First-principles data

* Se on W's site in free-standing monolayer WSe2 (2H) under 4% biaxial tension: rev-vdW-DF2 (remark: not checked against measurements) formation energy when neutral (from solid Se and bcc W) 3.40 eV, zero-charge formation energy in W-rich growth conditions 4.08 eV, zero-charge formation energy in Se-rich growth conditions 2.05 eV
* Cu (Fm-3m, No. 225), Si-Si pair (Si on Cu's site), d = 5.08 Å vs 5.05 Å on the ideal lattice, 1 host neighbor in common, 108-site cell: r2SCAN meta-GGA (remark: this method missed its lab check on indium's pairs in Cu and Ag; may not be converged with the k-mesh) binding energy (positive for attraction) 0.007 eV
* an isolated pair of neutral Li and Fe atoms, lowest electronic state found, relative to the separate atoms: scalar-relativistic Hartree-Fock (remark: not checked against measurements) interaction potential at an internuclear distance of 1.3 Å 6.927 eV, interaction potential at an internuclear distance of 1.4 Å 5.578 eV, interaction potential at an internuclear distance of 1.5 Å 4.472 eV, interaction potential at an internuclear distance of 1.6 Å 3.582 eV, interaction potential at an internuclear distance of 1.8 Å 2.299 eV, interaction potential at an internuclear distance of 2 Å 1.480 eV
* the reaction cyclo[C(CH2CH3)(SiH2)CHCHCHCH]* → cyclo[C(CH2CH3)(SiH)CHCHCHCH]* + H* on Ru/Si-terminated CsCl-type RuSi(110): rev-vdW-DF2 (remark: this method missed its lab check) reaction barrier measured from the adsorbed reactant 0.51 eV